Calculated properties

Compound & Space group & System & Method & Relative contribution of polar optical phonons to electron scattering in the pure crystal at 900 K [%] & Polar optical phonon scattering rate of electrons in the pure crystal at 900 K [per ps] & Electrical conductivity σ calculated with AMSET for 10¹⁹ cm⁻³ electron doping at 900 K [S/cm] & Conduction-band deformation potential [eV] & Clamped-ion permittivity ε$_∞$ used for AMSET transport calculations \\
\hline
PbSb2Te4 & R-3m & temperature: 900, carriers: electrons, doping: 19 & r2SCAN & 85 & 101.9 & 247 & 3.6 & 31.4 \\